LAK ΔSCF on r²SCAN geometries gives a Zn atom (neighbours O at 1.93, 1.97 and 2.00 Å; H at 1.67 Å; nearest metal Zn at 2.80 Å; 1.67 Å from the defect) at interstitial H (charge -1; as H on metal; nearest metals Zn at 1.7 Å, In at 1.9 Å, Zn at 2.8 Å, Zn at 2.9 Å and Zn at 3.2 Å) in amorphous multicomponent oxide with In, Ga and Zn cations in a mole ratio of 1:3:6 (remark: not checked against measurements; a learned potential made the glass; usually not the lowest form at this charge; without the cell's charged background, about 0.2 eV higher per unit of positive charge) a core-electron binding energy shift ΔCEBE of Zn 2p from the Zn mean in the defect-free film of 0.12 eV.
r²SCAN predicts that a pair made of substitutional aluminum on the zinc site and an indium vacancy in InGaZnO4 (indium gallium zinc oxide) (space group P2/m) (Ga and Zn ordered in rows, charge -2, on the In site with 6 O at 2.15 to 2.21 Å, atom: O with 1 Al at 1.75 Å and 2 In at 2.11 Å, 1.7 Å from the defect) has a ground-state Bader charge of O of -1.43 e and a change in O Bader charge relative to the perfect crystal of -0.15 e.
PBEsol predicts that a 3-atom W cluster on bare WC(0001), ending in W (lowest total energy among the structures sampled, no cluster-surface reaction) (remark: the same calculation in r2SCAN+rVV10 missed its lab check) has an energy released per atom when isolated adatoms aggregate into the cluster (positive if exothermic) of 0.44 eV, an E_detach (one atom to an isolated adatom) of 0.83 eV, an energy per metal atom referenced to the bulk phase of the metal of 1.77 eV and an Eb = (E_slab + n E_atom − E_cluster/slab)/n of 7.37 eV.
PBEsol gives anatase TiO2 ((112) film at -1% biaxial strain, space group C2/c) (remark: not checked against measurements) a strain energy relative to the unstrained cell of 4.8 meV per formula unit and an average in-plane normal stress (positive in tension) of -2.3 GPa.
HSE06 gives a tin vacancy in rutile tin(IV) oxide (q = -2, S = 1, ~Ci) (remark: this charge is never the stable one) a total spin population on the O atoms of 2.03 electrons and a total spin population on the Sn atoms of -0.03 electrons.
r²SCAN+rVV10 predicts that the reaction RuO4 → RuO3* + O* at a full inhibitor layer of (dimethylamino)dimethyl(octyl)silane (bound by SiMe2(nOct)(NMe2) → SiC12H28N* + ½ H2; 1.3 per nm²), less one molecule per cell, on bare Cu(111) (1.48 nm² cell) has a TS bond length of the reacting Ru–O pair of 2.64 angstrom, a TS bond length of the reacting Ru–Cu pair of 2.58 angstrom and a TS bond length of the reacting O–Cu pair of 1.88 angstrom.
HSE06 on r²SCAN geometries predicts that an O atom (bonded to 3 Ga; 3.22 Å from the defect) at an O vacancy (charge 0; the missing O was bonded to 2 In and 1 Ga; nearest metals In at 1.8 Å, In at 2.3 Å, Ga at 3.0 Å, Ga at 3.1 Å and Ga at 3.3 Å) in amorphous In-Ga oxide (In:Ga = 1:1) (remark: such values missed their lab check; a learned potential made the glass) has a ¹⁷O C_Q of 6.58 MHz.
transition-state theory on ωB97M-V//PBE0-D3(BJ) with Lindemann falloff gives the gas-phase reaction Al(CH3CH(CH2)CH3)2I → Al(CH3CH(CH2)CH3)(CH3)I + CH3CHCH2 (remark: this method missed its lab check on main-group rates) a log10 of the pressure-dependent rate constant in s⁻¹ at 300 °C and 100 Pa of N2 of -0.7.
RPBE//rev-vdW-DF2 predicts that the (10-10) facet of Pd2Si (dipalladium silicide) (space group P-62m) (outer planes as cut: Pd2Si/Pd/Si/Pd at depths of 0.0/1.5/1.9/2.2 Å) (remark: not checked against measurements) has a work function of 4.46 eV. Measurements on Pd2Si (P-62m) find a work function of 5.1 eV.
transition-state theory on HSE06-D3(BJ)//r²SCAN+rVV10 gives the reaction N-H* + MoO2Cl2 → N-MoO2Cl* + HCl (first ligand exchange) on 2×1-reconstructed Si(100) with NH2 and H sharing each dimer and no alternation of the NH2 side along the row (cell cross-section 1.18 nm² parallel to the surface) (remark: r2SCAN+rVV10 missed its lab check on barriers; the products lie above the transition state) a base-10 logarithm of the rate constant (s⁻¹) at 100 °C, with the adsorbed state as the initial state of 6.5, a base-10 logarithm of the rate constant (s⁻¹) at 200 °C, with the adsorbed state as the initial state of 7.7, a base-10 logarithm of the rate constant (s⁻¹) at 300 °C, with the adsorbed state as the initial state of 8.5 and a base-10 logarithm of the rate constant (s⁻¹) at 400 °C, with the adsorbed state as the initial state of 9.1.
ωB97X-D3(BJ) predicts that the first-order saddle point along the gas-phase silylation pathway from WOF4 + Si2H6 to WO(SiH3)F3 + SiH3F (S = 0 pathway) has a W-F distance (breaking bond) of 1.98 angstrom, a W–F Mayer BO (bond being broken) of 0.70, a breaking Si-Si bond distance of 2.87 angstrom, a MBO(Si–Si) for the bond being broken of 0.26, a forming W–Si bond length of 2.62 angstrom and a W–Si Mayer bond order (forming bond) of 0.71.
one-shot HSE06 on r²SCAN+rVV10 orbitals and geometries predicts that a free-standing (011) film of 16 cation layers cut from polar orthorhombic (Pca21) HfO2 (polar axis c, bare, faces named by its polarization as cut) (remark: not checked against measurements; the film left that phase as it relaxed, and what it became depends on the search; the phase may yet survive in DFT; a lower form may have been missed) has a surface excess energy per unit area relative to the parent crystal, averaged over both sides of 1.535 J m⁻² and a relative energy ΔE referenced to monoclinic P21/c bulk of 294.2 meV per cation.
scalar-relativistic Hartree-Fock predicts that the Cu–Cd pair (neutral atoms, isolated) (most stable electronic state found, E = 0 for the dissociated atoms) (remark: not checked against measurements) has an interatomic potential at 2.2 Å of 1.019 eV and an interatomic potential at 2.4 Å of 0.482 eV.
HSE06 gives P on O's site in α-quartz GeO2 (space group P3121) (remark: a charge may not be stable; the host's gap may be too narrow; not checked against measurements) a charge-state transition level (+4/+3) referenced to the VBM of 1.48 eV and a charge-state transition level (+4/+3) under the CBM of 4.37 eV.
r²SCAN gives substitutional carbon on the oxygen site in m-zirconium(IV) oxide (charge +3, at a 3-fold site of O, C1 symmetry, local vibrational mode: the 2nd highest of 2, mainly a stretch of O-C) a mode kinetic energy fraction on the defect C of 0.65, a modal KE fraction (O neighbour, 1.40 Å from defect C) of 0.27 and a modal KE fraction (O neighbour, 1.38 Å from defect C) of 0.04.
ωB97M-V//ωB97X-D3(BJ) gives the reaction SnCl4(PH3)(g) → SnCl3(PH3)(g) + Cl(g) (remark: not checked against measurements) a ΔE_diss(0 K) of 3.48 eV.